First-principles data

Crystal & Symmetry & System & Method & Remark & Result & experiment \\
\hline
La2FeTiSe6 & Fm-3m & - & DFT (r2SCAN) & doubtful & net moment 0.36 μB/atom & - \\
trigonal TiNb$_{3}$S$_{4}$Se$_{4}$ & P3m1 & P = 3 GPa & r2SCAN+D3(BJ) & doubtful & density of states within about 0.4 eV of the Fermi level 0.361 states/eV per atom; largest spin moment on one atom 0.521 μB & - \\
monoclinic CrV$_{3}$P$_{4}$ & Pm & (001) in-plane biaxial strain of +2% & HSEsol & - & density of states within about 0.2 eV of the Fermi level 0.418 states/eV per atom; energy relative to the unstrained cell 9.309 meV/atom; mean in-plane stress, positive in tension 5.624 GPa & - \\
hexagonal MgYAu$_{2}$ & P6$_{3}$/mmc & - & OFR2 & - & energy of formation -0.79 eV/atom & - \\
cubic PtNiAl$_{2}$ & Fm$\bar{3}$m & - & PBEsol+DMFT & - & largest lasting moment of a d shell in the paramagnet 0.051 μB; largest instantaneous moment of a d shell 0.924 μB; mass enhancement of the quasiparticles 1.125 & - \\
orthorhombic ZrSiC$_{2}$ & Pmm2 & - & DFT (PBEsol) & doubtful & mean Fermi velocity 5.773 10⁵ m/s & - \\
monoclinic Ir$_{2}$Sn$_{2}$SeS & Pc & (010) in-plane biaxial strain of -2.4% & hybrid DFT (HSE06) & - & mean electron mass 2.52 m_e & - \\
orthorhombic Sc$_{3}$AsSeS & Imm2 & - & DFT (PBEsol) & - & density of states within about 0.2 eV of the Fermi level 0.444 states/eV per atom; shear modulus (Hill average) 57.22 GPa; Young's modulus (Hill average) 143.2 GPa; Poisson's ratio (Hill average) 0.252; longitudinal speed of sound in a polycrystal 6.050 km/s; transverse speed of sound in a polycrystal 3.485 km/s & - \\
triclinic RuTeCl & P$\bar{1}$ & P$\bar{1}$ chemical order, 54% hetero-pairs & rev-vdW-DF2 & - & energy of formation -0.28 eV/atom & - \\
tetragonal Ni$_{3}$Al & I4/mmm & - & rSCAN & doubtful: it includes the strain energy of another functional's geometry & energy of formation -0.37 eV/atom & Ni3Al (Pm-3m): formation enthalpy -153.1 kJ/mol \\
tetragonal TiFe$_{3}$Al$_{2}$ & P4/mmm & - & DFT (PBEsol) & - & orbital moment of the most magnetic element 0.032 μB; Poisson's ratio (Hill average) 0.266; longitudinal speed of sound in a polycrystal 7.303 km/s; transverse speed of sound in a polycrystal 4.126 km/s; elastic Debye temperature 599.7 K & - \\
trigonal ordered Cd$_{0.5}$Zn$_{0.5}$Te & P3m1 & - & DFT (PBEsol) & - & volume 31.1 Å³/atom & - \\
rhombohedral MgZrO$_{3}$ & R$\bar{3}$ & - & hybrid DFT (HSE06) & - & calculated band gap 6.31 eV & - \\
monoclinic Y$_{2}$Au$_{6}$Al & C2/m & - & hybrid DFT (HSE06) & - & density of states within about 0.2 eV of the Fermi level 0.306 states/eV per atom & - \\
tetragonal BaSrCa$_{4}$P$_{2}$As$_{2}$ & I4mm & cell parameters taken from BaSrCa$_{4}$P$_{2}$Sb$_{2}$ & PBEsol+D3(BJ) & - & calculated band gap 1.22 eV & - \\
InGa3P2As2 & P3m1 & - & PBEsol+D3 & - & energy of formation -0.29 eV/atom & - \\